Calculated properties

compound  space group  case  functional  remark  lowest optical phonon at the zone centre (negative if imaginary) [cm⁻¹]
Si3C  P-4m2  (001) plane strained biaxially by +2.4%  SevenNet-0 (machine-learned potential)  doubtful: it relaxed to a cell whose proportions differ from the given one's by over 8%  224.0
MoWZrC2  R3m  -  PET-OMat-S (machine-learned potential)  -  108.4
GaS  R-3m  (0001) plane strained biaxially by +2.4%  DFT (LDA)  -  72.89
Ge2Si  I-4m2  -  DFT-r2SCAN  -  83.41